Computed values

- BaGa [P63/mmc], (11-20) surface, 11.2 Å film: HSE06 electronic density of states near the Fermi level (within about 0.2 eV) 0.837 states/eV per atom
- yttrium sesquitelluride [Fddd, no. 70], (001)-oriented surface, slab thickness = 19.3 Å: PBEsol surface energy γ 0.43 J m-2
- ZrAgSi₂ [P4/nmm, no. 129]: SOGGA calculated band-gap energy 0.00 eV
- PdNiAu₆ [I4/mmm, no. 139], (100)-oriented surface, slab thickness = 4.0 Å: HISS (remark: doubtful: it includes the strain energy of another functional's geometry) surface energy γ 0.85 J m-2